| Formula | System | Method | Remark | Result |
|---|---|---|---|---|
| a-In₂O₃ | In atom (bonded to 5 O; 2.64 Å from the defect) at an O vacancy holding two H (charge +2; as one H on metal and a hydroxyl; the missing O was bonded to 4 In; nearest metals In at 2.0 Å, In at 2.1 Å, In at 2.7 Å, In at 2.8 Å and In at 3.8 Å) | r2SCAN meta-GGA | such values missed their lab check, which had only other elements; a learned potential made the glass | quadrupole coupling constant C_Q of ¹¹⁵In 178 MHz; asymmetry parameter η of the electric field gradient tensor 0.37 |
| the reaction Ir(acac)3* + H* → Ir(acac)2* + Hacac* on Si-terminated IrSi(011) (axes b < a < c) | Hacac: acetylacetone (enol), acac: acetylacetonate | RPBE//rev-vdW-DF2 | this method puts whole depositions too far uphill | reaction energy for separately adsorbed reactants and products -2.39 eV |